DFT results

At the r²SCAN ΔSCF on r²SCAN+rVV10 geometries level, a C atom (bonded to 3 H and C; one of 2 alike) of gaseous 3-hexyne (isolated molecule) shows a C 1s binding energy (referenced to the vacuum level, calibrated to one measured line) of 290.58 eV, a C 1s chemical shift referenced to the carbon atom bonded to 4 H in the free CH$_{4}$ molecule of -0.26 eV, a C 1s initial-state shift vs. C bound to 4 H in CH$_{4}$(g) of 0.40 eV and a final-state contribution to the C 1s core-level shift relative to C bonded to 4 H in gas-phase CH$_{4}$ of -0.66 eV. According to ωB97X-D3(BJ), gaseous Fe(C2H4)(CO)4⁺ (doublet, cation of: tetracarbonyl(ethylene)iron) has a lowest CO ligand spin population (Hirshfeld) of 0.01 and a highest Hirshfeld spin population on one carbonyl ligand of 0.03. At the r2SCAN level, an O atom (bonded to 1 In and 2 Ga; 2.70 Å from the defect) at interstitial H (charge -1; as a hydroxyl; nearest metals Ga at 2.4 Å, In at 2.5 Å, In at 2.8 Å, Ga at 2.9 Å and Ga at 3.0 Å) in a-In-Ga-O (cation ratio In:Ga = 1:2) (remark: not checked against measurements; a learned potential made the glass; it may ionize in a larger cell; metals trap two of the electrons, and in HSE06 such forms are almost never as stable as charge +1; without the cell's charged background, about 0.2 eV higher per unit of positive charge; with the core hole its sign may differ) shows an initial-state oxygen 1s core-electron binding energy minus its mean value in the film without defects of -0.17 eV and an initial-state O 1s core-level binding energy shift relative to the same atom in the defect-free structure of 0.04 eV. According to r²SCAN ΔSCF on r²SCAN+rVV10 geometries, a surface Ga atom (bonded to 3 N; 0.3 Å below the surface's top heavy atom; one of 6 alike) of bare GaN(10-10) (remark: its lab check passed, but had no case like this; its calibration, in a metal, may not carry over) has a Ga 2p3/2 binding energy (referenced to the vacuum level, calibrated to one measured line) of 1122.21 eV. At the transition-state theory on rev-vdW-DF2//r²SCAN+rVV10 level, the reaction O-H* + Mo(NMe2)4 → O-Mo(NMe2)3* + HNMe2 (Mo(NMe2)4 = tetrakis(dimethylamido)molybdenum) at a full inhibitor layer of bis(dimethylamino)dimethylsilane (bound by SiMe2(NMe2)2 + H* → SiC4H12N* + C2H7N; 1.8 per nm²), less one molecule per cell, on amorphous Al$_{2}$O$_{3}$ film surface with an areal OH density of 7.2/nm² (1.11 nm² cell, gas at 10 Pa) (remark: not checked against measurements; an unconfirmed saddle; its electronic state is in doubt; one patch of a glass that a learned potential made; the slab has a lower form; with estimated vibrations) shows a log10 of the net rate per site in s⁻¹ at 150 °C, for this reaction in the absence of competing ones of -0.2, a log10 of the net rate per site in s⁻¹ at 250 °C, for this reaction in the absence of competing ones of -1.3 and a log10 of the net rate per site in s⁻¹ at 350 °C, for this reaction in the absence of competing ones of -2.1. At the rev-vdW-DF2 level, Mo(NMe2)4 adsorbed on bare θ-TaN(0001), ending in Ta (coverage 1.12 per nm², intact) (remark: partly dissociated, with a bond stretched by over 18%; the surface is metastable, as it has a lower form; at best metastable, as a reacted form is lower in r2SCAN+rVV10) shows a shortest bond from adsorbate Mo to surface Ta of 2.55 Å. At the B2GP-PLYP-D3(BJ)//ωB97X-D3(BJ) level, the gas-phase dissociative ionization e⁻ + GaF3(SMe2) → GaF3 + Me2S⁺ + 2 e⁻ (remark: not checked against measurements) shows a thermodynamic threshold (T = 0 K) of 9.90 eV. At the r2SCAN level, a Ga atom (bonded to 4 O; 3.62 Å from the defect) at interstitial H (charge +1; as a hydroxyl; nearest metals Ga at 2.5 Å, Ga at 2.6 Å, In at 2.9 Å, In at 3.3 Å and Zn at 3.5 Å) in amorphous multicomponent oxide with In, Ga and Zn cations in a mole ratio of 1:3:2 (remark: not checked against measurements; a learned potential made the glass; without the cell's charged background, about 0.2 eV higher per unit of positive charge; with the core hole its sign may differ) shows an initial-state gallium 1s core-electron binding energy minus its mean value in the film without defects of 0.16 eV and an initial-state Ga 1s core-level binding energy shift relative to the same atom in the defect-free structure of 0.00 eV.